Calculated properties

We ran SevenNet-l3i5 (machine-learned potential) on Ti5TaFe6 (Immm) (remark: without LO-TO splitting) and found that its maximum zone-center phonon frequency (no LO-TO splitting) is 266 cm^-1.
When C28H22O2S4 (P21/c) (at 2 GPa) is calculated with r²SCAN+D3(BJ) (remark: without LO-TO splitting), the maximum zone-center phonon frequency (no LO-TO splitting) is 3256 cm^-1.
When NbCo2Fe (P4/mmm) is calculated with r²SCAN (remark: not the ground state; doubtful: it relaxed to a cell whose proportions differ from the given one's by over 8%; without LO-TO splitting), the maximum zone-center phonon frequency (no LO-TO splitting) is 278 cm^-1.
We ran PET-OMat-S (machine-learned potential) on ZrMoSi2C4 (P3m1) (remark: without LO-TO splitting) and found that its maximum zone-center phonon frequency (no LO-TO splitting) is 853 cm^-1.
We ran GGA-PBEsol on rhombohedral UCdO4 (+3% equibiaxial strain in (0001)) (remark: without LO-TO splitting) and found that its maximum zone-center phonon frequency (no LO-TO splitting) is 659 cm^-1.
We ran MACE-MPA-0 (machine-learned potential) on CoPtPdCu (F-43m) (remark: without LO-TO splitting) and found that its maximum zone-center phonon frequency (no LO-TO splitting) is 187 cm^-1.
When CaB2S4 (Cccm) is calculated with MACE-MPA-0 (machine-learned potential) (remark: without LO-TO splitting), the maximum zone-center phonon frequency (no LO-TO splitting) is 672 cm^-1.
We ran MACE-MPA-0 (machine-learned potential) on LaTiAl2O6 (P-3m1) (remark: without LO-TO splitting) and found that its maximum zone-center phonon frequency (no LO-TO splitting) is 661 cm^-1.
We ran PET-OMat-S (machine-learned potential) on YPd2Sb (P63/mmc) (remark: without LO-TO splitting) and found that its maximum zone-center phonon frequency (no LO-TO splitting) is 158 cm^-1.
We ran r²SCAN+D3(BJ) on monoclinic tetrathiafulvalene (C6H4S4) (remark: without LO-TO splitting) and found that its maximum zone-center phonon frequency (no LO-TO splitting) is 3225 cm^-1.
When HgMgS2 (R3m) is calculated with AM05 (remark: without LO-TO splitting), the maximum zone-center phonon frequency (no LO-TO splitting) is 326 cm^-1.
We ran GGA-PBEsol on Ca2PtAu (Amm2) (remark: without LO-TO splitting) and found that its maximum zone-center phonon frequency (no LO-TO splitting) is 208 cm^-1.
When ScAu2O4 (I41/a) is calculated with MACE-MPA-0 (machine-learned potential) (remark: without LO-TO splitting), the maximum zone-center phonon frequency (no LO-TO splitting) is 479 cm^-1.
When AuAg4 (I4/mmm) is calculated with GGA-PBEsol (remark: without LO-TO splitting), the maximum zone-center phonon frequency (no LO-TO splitting) is 169 cm^-1.
We ran r²SCAN on LuNi2 Laves phase (remark: without LO-TO splitting) and found that its maximum zone-center phonon frequency (no LO-TO splitting) is 287 cm^-1.
We ran PET-OMat-S (machine-learned potential) on NaFeBi2O6 (R3) (remark: without LO-TO splitting) and found that its maximum zone-center phonon frequency (no LO-TO splitting) is 550 cm^-1.
When C5H4Cl2OS2 (C2/c) is calculated with rVV10 (remark: without LO-TO splitting), the maximum zone-center phonon frequency (no LO-TO splitting) is 3103 cm^-1.
We ran MACE-MPA-0 (machine-learned potential) on CdNbO3 (R-3) (remark: without LO-TO splitting) and found that its maximum zone-center phonon frequency (no LO-TO splitting) is 710 cm^-1.
When Ni6PtPd (Cm) is calculated with EAM (force field) (remark: without LO-TO splitting), the maximum zone-center phonon frequency (no LO-TO splitting) is 288 cm^-1.
We ran PET-OMAD-S (machine-learned potential) on Nb2Pt3 (I4/mmm) (remark: without LO-TO splitting) and found that its maximum zone-center phonon frequency (no LO-TO splitting) is 234 cm^-1.
When CdZn4S2Te3 (Cm) is calculated with PET-OMAD-S (machine-learned potential) (remark: without LO-TO splitting), the maximum zone-center phonon frequency (no LO-TO splitting) is 309 cm^-1.
When Fe3Co4Ni5 (Pmm2) is calculated with PET-OMat-S (machine-learned potential) (remark: without LO-TO splitting), the maximum zone-center phonon frequency (no LO-TO splitting) is 276 cm^-1.
When CaAg6Si2 (P4/mmm) is calculated with HSE (remark: without LO-TO splitting), the maximum zone-center phonon frequency (no LO-TO splitting) is 426 cm^-1.
We ran PET-MAD-S 1.6 (machine-learned potential) on Ti3Mo (Imma) (remark: doubtful: it relaxed to a cell whose proportions differ from the given one's by over 8%; without LO-TO splitting) and found that its maximum zone-center phonon frequency (no LO-TO splitting) is 277 cm^-1.